compound  system  theory  remark  result
free-standing (001) slab of antipolar orthorhombic (Pbca) ZrO₂ with 6 cation layers  hkl in the 10.1 × 5.3 × 5.1 Å cell setting, 5 H₂O/53 Å² adsorbed on each face  r2SCAN+rVV10  not checked against measurements; some molecules are loosely bound and turn easily; sensitive to the arrangement of H  ⟨d_bond⟩ in cation layer 1 from the higher-E_vac face 2.147 Å; ⟨d_bond⟩ in cation layer 2 from the higher-E_vac face 2.150 Å; ⟨d_bond⟩ in cation layer 3 from the higher-E_vac face 2.150 Å; ⟨d_bond⟩ in cation layer 4 from the higher-E_vac face 2.151 Å; ⟨d_bond⟩ in cation layer 5 from the higher-E_vac face 2.151 Å; ⟨d_bond⟩ in cation layer 6 from the higher-E_vac face 2.144 Å
a free-standing (110) film of 4 cation layers cut from rutile (P42/mnm) SnO2  at -2% biaxial strain, bare  r2SCAN+rVV10  not checked against measurements  mean metal–ligand bond distance ⟨d⟩ in metal layer 1 numbered from the surface and averaged over the two faces 2.034 Å; mean metal–ligand bond distance ⟨d⟩ in metal layer 2 numbered from the surface and averaged over the two faces 2.043 Å
a free-standing (100) film of 6 cation layers cut from polar orthorhombic (Pca21) Hf0.5Zr0.5O2  polar axis c, Hf and Zr in alternate planes, with 1 × (O added as a peroxide) on each face per 26 Å² cell  r2SCAN+rVV10  not checked against measurements  mean cation–anion bond length in cation layer 1 (numbered from the positively polarized face) 2.105 Å; mean cation–anion bond length in cation layer 2 (numbered from the positively polarized face) 2.122 Å; mean cation–anion bond length in cation layer 3 (numbered from the positively polarized face) 2.129 Å; mean cation–anion bond length in cation layer 4 (numbered from the positively polarized face) 2.130 Å; mean cation–anion bond length in cation layer 5 (numbered from the positively polarized face) 2.124 Å; mean cation–anion bond length in cation layer 6 (numbered from the positively polarized face) 2.100 Å
a free-standing (-201) film of 6 cation layers cut from β (C2/m) Ga2O3  indexed on a 12.2 × 3.0 × 5.8 Å cell, 2×1 cell, with 1 NH3 taken up on each face per 45 Å² cell  r2SCAN+rVV10  not checked against measurements; sensitive to the arrangement of H  ⟨d_bond⟩ in cation layer 1 from the higher-E_vac face 1.936 Å; ⟨d_bond⟩ in cation layer 2 from the higher-E_vac face 1.912 Å; ⟨d_bond⟩ in cation layer 3 from the higher-E_vac face 1.928 Å; ⟨d_bond⟩ in cation layer 4 from the higher-E_vac face 1.928 Å; ⟨d_bond⟩ in cation layer 5 from the higher-E_vac face 1.913 Å; ⟨d_bond⟩ in cation layer 6 from the higher-E_vac face 1.936 Å
a free-standing (001) film of 2 cation layers cut from polar orthorhombic (Pca21) HfO2  polar axis c, with 2 H2O taken up on each face per 26 Å² cell, faces named by its polarization as cut  r2SCAN+rVV10  not checked against measurements; the film left that phase as it relaxed, and what it became depends on the search  mean cation–anion bond length in cation layer 1 (numbered from the positively polarized face) 2.120 Å; mean cation–anion bond length in cation layer 2 (numbered from the positively polarized face) 2.120 Å
freestanding GaN thin film with (101̄0) orientation and 8 cation layers derived from the wurtzite structure (P63mc)  pristine surface  r2SCAN+rVV10  not checked against measurements  mean metal–ligand bond distance ⟨d⟩ in metal layer 1 numbered from the surface and averaged over the two faces 1.902 Å; mean metal–ligand bond distance ⟨d⟩ in metal layer 2 numbered from the surface and averaged over the two faces 1.949 Å; mean metal–ligand bond distance ⟨d⟩ in metal layer 3 numbered from the surface and averaged over the two faces 1.948 Å; mean metal–ligand bond distance ⟨d⟩ in metal layer 4 numbered from the surface and averaged over the two faces 1.948 Å
4-cation-layer rutile (P42/mnm) TiO₂(110) slab in vacuum  2×1 supercell, 5 H₂O adsorbed on each surface per 38 Å² cell  r2SCAN+rVV10  not checked against measurements  mean metal–ligand bond distance ⟨d⟩ in metal layer 1 numbered from the surface and averaged over the two faces 1.947 Å; mean metal–ligand bond distance ⟨d⟩ in metal layer 2 numbered from the surface and averaged over the two faces 1.952 Å
a free-standing (210) film of 9 cation layers cut from rock salt (Fm-3m) MgO  bare  r2SCAN+rVV10  not checked against measurements  mean metal–ligand bond distance ⟨d⟩ in metal layer 1 numbered from the surface and averaged over the two faces 2.031 Å; mean metal–ligand bond distance ⟨d⟩ in metal layer 2 numbered from the surface and averaged over the two faces 2.044 Å; mean metal–ligand bond distance ⟨d⟩ in metal layer 3 numbered from the surface and averaged over the two faces 2.094 Å; mean metal–ligand bond distance ⟨d⟩ in metal layer 4 numbered from the surface and averaged over the two faces 2.082 Å; mean metal–ligand bond distance ⟨d⟩ in metal layer 5 numbered from the surface and averaged over the two faces 2.110 Å